Computed values

zinc-blende CdTe (F-43m), at 4 GPa | PBEsol | shear modulus (VRH average): 12.17 GPa | Hill Young's modulus EH: 34.19 GPa | single-crystal elastic constant C11: 69.11 GPa | single-crystal elastic constant C12: 55.44 GPa | single-crystal elastic constant C44: 17.89 GPa [experiment: CdTe (F-43m) at ambient pressure: shear modulus = 14.2 GPa, Young's modulus = 38.4 GPa; CdTe (cubic, F-43m) at ambient pressure: C44 = 20.4 GPa; CdTe (zinc blende, F-43m) at ambient pressure: C12 = 37.4 GPa (298 K); CdTe (zincblende, F-43m) at ambient pressure: C11 = 53.51 GPa (298 K)]
Cr3WSb8 (P422, tetragonal) | MACE-MPA-0 (machine-learned potential) | shear modulus (VRH average): 35.44 GPa | Hill Young's modulus EH: 89.89 GPa | highest Γ-point phonon frequency of the simulation cell: 160.0 cm-1 | ΔH_mix relative to CrSb2 (I4/mcm) and WSb2 (I4/mcm): -12.47 meV per atom | νH: 0.268 | longitudinal wave velocity of the polycrystalline aggregate: 3.593 km s⁻¹
ordered Na0.5Li0.5ZnI3 (Cm, monoclinic) | PET-MAD-S 1.6 (machine-learned potential) | shear modulus (VRH average): 8.02 GPa | Hill Young's modulus EH: 20.51 GPa | νH: 0.279 | longitudinal wave velocity of the polycrystalline aggregate: 2.438 km s⁻¹ | aggregate shear-wave velocity VS: 1.351 km s⁻¹ | Debye temperature ΘD from the average sound velocity: 137.2 K
CaZn2Ga2N4 (Cm, monoclinic) | PET-OMat-S (machine-learned potential) | shear modulus (VRH average): 48.16 GPa | Hill Young's modulus EH: 127.4 GPa | νH: 0.322 | longitudinal wave velocity of the polycrystalline aggregate: 5.856 km s⁻¹ | aggregate shear-wave velocity VS: 2.998 km s⁻¹ | Debye temperature ΘD from the average sound velocity: 429.6 K
TiAuAl (P-6m2, hexagonal) | MACE-MPA-0 (machine-learned potential) | shear modulus (VRH average): 52.73 GPa | Hill Young's modulus EH: 138.6 GPa | single-crystal elastic constant C11: 227.9 GPa | single-crystal elastic constant C12: 125.5 GPa | single-crystal elastic constant C13: 71.83 GPa | single-crystal elastic constant C33: 163.3 GPa
Ba4Hf3PbO12 (P4/mmm) | MACE-MPA-0 (machine-learned potential) | shear modulus (VRH average): 82.70 GPa | Hill Young's modulus EH: 206.9 GPa | νH: 0.251 | longitudinal wave velocity of the polycrystalline aggregate: 5.550 km s⁻¹ | aggregate shear-wave velocity VS: 3.201 km s⁻¹ | Debye temperature ΘD from the average sound velocity: 426.6 K
Cd3Mg3S2Se4 (P3m1) | PET-OMat-S (machine-learned potential) | shear modulus (VRH average): 16.42 GPa | Hill Young's modulus EH: 44.15 GPa | single-crystal elastic constant C11: 70.83 GPa | single-crystal elastic constant C12: 39.11 GPa | single-crystal elastic constant C13: 33.23 GPa | single-crystal elastic constant C33: 73.39 GPa
ZrTiPd (P4/nmm, tetragonal) | EAM (force field) (remark: doubtful: it relaxed to a cell whose proportions differ from the given one's by over 8%) | shear modulus (VRH average): 27.29 GPa | Hill Young's modulus EH: 76.61 GPa | single-crystal elastic constant C11: 138.6 GPa | single-crystal elastic constant C12: 129.3 GPa | single-crystal elastic constant C13: 128.4 GPa | single-crystal elastic constant C33: 142.2 GPa